Task: estimate the SevenNet-l3i5 (machine-learned potential) result for MnNi6Cd (P4/mmm).
Answer: bulk modulus 151 GPa

Task: estimate the PBEsol result for Co2IrAl4 (R-3m).
Answer: bulk modulus 166 GPa

Task: estimate the r²SCAN result for Sc2PSb (P63/mmc).
Answer: bulk modulus 85 GPa

Q: What does PBEsol give for Mg2Pt9Pd (P4/mmm)?
A: The bulk modulus is 231 GPa.

Task: estimate the PBEsol result for ordered SrCuSi0.5Ge1.5 (Amm2).
Answer: bulk modulus 72 GPa

Task: estimate the PBEsol result for MnAu5Al (P4/mmm).
Answer: bulk modulus 140 GPa

Q: What does PET-OMat-S (machine-learned potential) give for WGa12 (Im-3)?
A: The bulk modulus is 51 GPa.

Q: What does MACE-MPA-0 (machine-learned potential) give for AgMnTiSe4 (Imma)?
A: The bulk modulus is 56 GPa.